With r2SCAN, we obtain for Sr4Sn5Ge2 (P2/m) a mean atoms-in-molecules (AIM) basin volume for Sr of 21.1 Å3, a mean atoms-in-molecules (AIM) basin volume for Sn of 37.9 Å3 and a mean atoms-in-molecules (AIM) basin volume for Ge of 30.5 Å3.